First-principles data

formula, case, method, remark, result
amorphous Si3N4 with 4.3×10¹⁴ cm⁻² NH2 and 4.3×10¹⁴ cm⁻² NH, "reaction N-H* + MoCp2H2 → N-MoH(C5H5)2* + H2 (MoCp2H2 = bis(cyclopentadienyl)dihydridomolybdenum) at a full inhibitor layer of acetylacetone (enol) (bound by Hacac + NH2* → C5H7O2* + NH3; 3.4 per nm²), 1.16 nm² supercell", r2SCAN+rVV10, "not checked against measurements; from a constrained structure, not a true saddle; its edge-sharing tetrahedra may be unusually reactive; its electronic state is in doubt; one patch of a glass that a learned potential made; the slab has a lower form", "ΔE‡ relative to the separated reactants 5.86 eV; surface reaction barrier starting from the adsorbed state 6.54 eV; increase in TS energy caused by the inhibitor, relative to the uninhibited surface, each at its best site 4.03 eV"
amorphous Al2O3 with 7.2 OH per nm², "reaction AlMe3 → AlMe2* + Me* (AlMe3 = trimethylaluminium) at a full inhibitor layer of aniline (bound by aniline + OH* → C6H6N* + H2O; 4.5 per nm²), less one molecule per cell,, 1.11 nm² cell", rev-vdW-DF2//r2SCAN+rVV10, not checked against measurements; one patch of a glass that a learned potential made; the slab has a lower form, "ΔE‡ relative to the separated reactants -0.41 eV; surface reaction barrier starting from the adsorbed state 0.43 eV; increase in TS energy caused by the inhibitor, relative to the uninhibited surface, each at its best site 0.63 eV; energy of the adsorbed products relative to the separated reactants -1.06 eV"
amorphous carbon-doped silicon oxide (SiCOH) with a methyl/Si molar ratio of two thirds (represented by Si27C18O45H54), "reaction Si-O + HBr → Si-Br + H-O of one molecule with one Si-O bond, one typical bond, r = 1.62 Å, θ(Si–O–Si) = 150°, nearest neighbors of attacked Si: 3 O and 1 C, of leaving O: 2 Si", r2SCAN+rVV10, "barely checked against measurements; the glass is a bond-switching model; probably about 0.2 eV too low, to judge by coupled cluster on molecules", barrier height ΔE‡ relative to the infinitely separated molecule and glass 1.32 eV; activation barrier ΔE‡ referenced to the molecule's most stable precursor state at the bond 1.58 eV
amorphous HfO2 with 6.7 OH per nm², "reaction O-H* + HfI4 → O-HfI3* + HI at a full inhibitor layer of bis(dimethylamino)dimethylsilane (bound by SiMe2(NMe2)2 + H* → SiC4H12N* + C2H7N; 1.7 per nm²), less one molecule per cell,, 1.19 nm² cell", rev-vdW-DF2//r2SCAN+rVV10, "not checked against measurements; from a constrained structure, not a true saddle; one patch of a glass that a learned potential made; the top may be a constrained point on the way into the layer", "ΔE‡ relative to the separated reactants -0.81 eV; increase in TS energy caused by the inhibitor, relative to the uninhibited surface, each at its best site 0.92 eV"
clean molybdenum (110) surface, "reaction Mo(PhEt)2 → Mo(PhEt)* + PhEt* (Mo(PhEt)2 = bis(ethylbenzene)molybdenum) at a full inhibitor layer of butanal (bound by butanal → C4H7O* + ½ H2; 5.9 per nm²), less one molecule per cell,, 1.54 nm² supercell", r2SCAN+rVV10, "not checked against measurements; a structure isn't fully relaxed; from a constrained structure, not a true saddle; the inhibitors move aside, over an unknown barrier", "ΔE‡ relative to the separated reactants 7.51 eV; surface reaction barrier starting from the adsorbed state 8.20 eV; increase in TS energy caused by the inhibitor, relative to the uninhibited surface, each at its best site 10.77 eV"
amorphous SiO2 with 4.1 OH per 100 Å² of surface, "reaction O-H* + Ru(EtCp)2 → O-Ru(EtCp)* + EtCpH (Ru(EtCp)2 = bis(ethylcyclopentadienyl)ruthenium) at a full inhibitor layer of dichlorodimethylsilane (bound by SiMe2Cl2 + H* → SiC2H6Cl* + HCl; 2.8 per nm²), 1.45 nm² supercell", HSE06-D3(BJ)//r2SCAN+rVV10, not checked against measurements; one patch of a glass that a learned potential made; the slab has a lower form, ΔE‡ relative to the separated reactants 1.86 eV; surface reaction barrier starting from the adsorbed state 2.55 eV; energy of the adsorbed products relative to the separated reactants 1.46 eV; reaction energy from the separated reactants to the separated products 2.21 eV
clean ruthenium (0001) surface, "reaction [CO2]H* + RuO4 → [CO2]ORuO2(OH)* at a full inhibitor layer of HCOOH (bound by HCOOH → CHO2* + ½ H2; 7.6 per nm²), 1.57 nm² supercell", r2SCAN+rVV10, not checked against measurements, ΔE‡ relative to the separated reactants -0.51 eV; surface reaction barrier starting from the adsorbed state 1.06 eV; energy of the adsorbed products relative to the separated reactants -2.25 eV
clean tungsten (110) surface, "reaction HfCp(NMe2)3 → C11H22HfN3* + H* (by C-H scission; HfCp(NMe2)3 = (cyclopentadienyl)tris(dimethylamido)hafnium) at a full inhibitor layer of pyrrole (bound by pyrrole → C4H4N* + ½ H2; 4.7 per nm²), 1.48 nm² supercell", rev-vdW-DF2//r2SCAN+rVV10, not checked against measurements, "ΔE‡ relative to the separated reactants 0.98 eV; surface reaction barrier starting from the adsorbed state 1.91 eV; increase in TS energy caused by the inhibitor, relative to the uninhibited surface, each at its best site 3.65 eV"
FSG dielectric (SiOF) with [F] = 7 at.% (Si36F8O68), "reaction Si-F + H2O → Si-OH + HF of one molecule with one Si-F bond, lowest obtained in a survey of bonds of the same type", rev-vdW-DF2 on r2SCAN+rVV10 geometries, "barely checked against measurements; the glass is a bond-switching model; probably about 0.2 eV too low, to judge by coupled cluster on molecules", barrier height ΔE‡ relative to the infinitely separated molecule and glass 0.62 eV
clean TiN(100) surface, "reaction MoCl5 → MoCl4* + Cl* at a full inhibitor layer of pivalic acid (bound by tBuCOOH → C5H9O2* + ½ H2; 3.9 per nm²), 1.78 nm² supercell", r2SCAN+rVV10, not checked against measurements; an unconfirmed saddle; the reference layer relaxed to a lower form, "ΔE‡ relative to the separated reactants -0.15 eV; increase in TS energy caused by the inhibitor, relative to the uninhibited surface, each at its best site 5.48 eV"
clean copper (111) surface, "reaction [Cl]* + Hf(NMe2)4 → NMe2* + [Cl]Hf(NMe2)3 (Hf(NMe2)4 = tetrakis(dimethylamido)hafnium) at a full inhibitor layer of trichloro(propyl)silane (bound by Si(nPr)Cl3 → SiC3H7Cl2* + Cl*; 2.0 per nm²), 1.48 nm² supercell", optB88-vdW//r2SCAN+rVV10, "not checked against measurements; from a constrained structure, not a true saddle", ΔE‡ relative to the separated reactants -0.03 eV; surface reaction barrier starting from the adsorbed state 0.90 eV
"H-terminated Si(100)-(2×1), one H per surface dimer atom", "reaction [C4H9O3P]H* + MoCl5 → [C4H9O3P]MoCl4* + HCl at a full inhibitor layer of butylphosphonic acid (bound by BuPO3H2 + H* → PC4H10O3* + H2; 5.1 per nm²), 1.18 nm² supercell", r2SCAN+rVV10, "not checked against measurements; from a constrained structure, not a true saddle; its electronic state is in doubt; the true top may be higher", ΔE‡ relative to the separated reactants 1.58 eV; surface reaction barrier starting from the adsorbed state 2.21 eV